{"compound": "monoclinic SnH₃BCl₅NSi", "space_group": "P2₁/m", "method": "MACE-MPA-0+D3(BJ) (machine-learned potential)", "remark": "without LO-TO splitting", "highest phonon wavenumber at q = 0 (without LO–TO splitting) [cm⁻¹]": 2032}
{"compound": "tetragonal CdBa₂H₆", "space_group": "I4/mmm", "method": "SevenNet-l3i5 (machine-learned potential)", "remark": "without LO-TO splitting", "highest phonon wavenumber at q = 0 (without LO–TO splitting) [cm⁻¹]": 1107}
{"compound": "BaAl4", "space_group": "I4/mmm", "method": "r2SCAN meta-GGA", "remark": "without LO-TO splitting", "highest phonon wavenumber at q = 0 (without LO–TO splitting) [cm⁻¹]": 329}
{"compound": "tetragonal Au₅Mg₂P₂", "space_group": "P4/mmm", "method": "DFT (PBEsol)", "remark": "without LO-TO splitting", "highest phonon wavenumber at q = 0 (without LO–TO splitting) [cm⁻¹]": 389}
{"compound": "rhombohedral Hg₂Mg₂S₃Se", "space_group": "R3m", "method": "PET-OMAD-S (machine-learned potential)", "remark": "without LO-TO splitting", "highest phonon wavenumber at q = 0 (without LO–TO splitting) [cm⁻¹]": 354}
{"compound": "Os6BSi2", "space_group": "P-62m", "method": "PET-OMat-S (machine-learned potential)", "remark": "without LO-TO splitting", "highest phonon wavenumber at q = 0 (without LO–TO splitting) [cm⁻¹]": 684}
{"compound": "monoclinic AlIn₃N₂Sb₂", "space_group": "Cm", "method": "PET-MAD-S 1.6 (machine-learned potential)", "remark": "without LO-TO splitting", "highest phonon wavenumber at q = 0 (without LO–TO splitting) [cm⁻¹]": 846}
{"compound": "MnCo4Ni4", "space_group": "I4/mmm", "method": "r2SCAN meta-GGA", "remark": "without LO-TO splitting", "highest phonon wavenumber at q = 0 (without LO–TO splitting) [cm⁻¹]": 269}
{"compound": "hexagonal Al₃CoY₃Si₂", "space_group": "P6̄2m", "method": "HSE06 hybrid DFT", "remark": "without LO-TO splitting", "highest phonon wavenumber at q = 0 (without LO–TO splitting) [cm⁻¹]": 337}
{"compound": "CaPt2GaPb", "space_group": "P4/nmm", "method": "MACE-MPA-0 (machine-learned potential)", "remark": "without LO-TO splitting", "highest phonon wavenumber at q = 0 (without LO–TO splitting) [cm⁻¹]": 182}
{"compound": "cubic CuNi₃O", "space_group": "Pm3̄m", "method": "WC", "remark": "without LO-TO splitting", "highest phonon wavenumber at q = 0 (without LO–TO splitting) [cm⁻¹]": 616}
{"compound": "Pt2Cu3", "space_group": "R-3m", "method": "PET-OMat-S (machine-learned potential)", "remark": "without LO-TO splitting", "highest phonon wavenumber at q = 0 (without LO–TO splitting) [cm⁻¹]": 247}